Computed values

[HSE06] KGdCuWO6 (space group P1): enthalpy of formation = -2.21 eV/atom
[PBEsol] Y3AuO6 (space group Cmmm, #65): net magnetization = 0.00 μB per atom
[r2SCAN] trirutile FeTa2O6: shear modulus = 88 GPa, modulus of elasticity = 231 GPa
[r2SCAN] Ta2IrAl3 (space group P63/mmc): ρ_calc = 11.53 g/cc, energy above the convex hull of competing phases = -60 meV/atom, cohesive energy = 6.29 eV/atom, N(EF) = 0.51 per eV per atom